DFT results

According to PET-OMat-S (machine-learned potential), Al4N3P [P3m1] has an elastic constant C44 of 75.07 GPa.
According to PET-OMat-S (machine-learned potential), CoPdSi2 [P4/mmm] has an elastic constant C44 of 17.76 GPa, a Poisson's ratio (Hill) of 0.431, a polycrystalline P-wave velocity of 5.173 km s⁻¹, an aggregate shear-wave velocity VS of 1.798 km s⁻¹ and a Debye temperature from elastic constants of 262.4 K.